Calculated properties

formula, space group, functional, result
intermetallic ZrNb2Al2, P4/mbm, r2SCAN meta-GGA, colour CIELAB (L*) 75; colour CIELAB (a*) 0.00; colour CIELAB (b*) -1; colour CIELAB (C*) 1
SnK2TeO6, R3, r2SCAN shifted to the HSE06 gap, refractive index at 589 nm (across c) 1.77; refractive index at 589 nm (along c) 1.74
Rb3CeHo2S6, C2/m, r2SCAN+rVV10 shifted to the HSE06 gap, refractive index at long wavelengths 2.00; electronic permittivity 3.99; refractive index at 589 nm 2.05; birefringence at long wavelengths 0.075; birefringence at 589 nm 0.086; Abbe number 27
Tl2GeS3, P-1, r2SCAN+rVV10, mean Bader charge (Tl) 0.63 e; mean Bader charge (Ge) 1.39 e; mean Bader charge (S) -0.89 e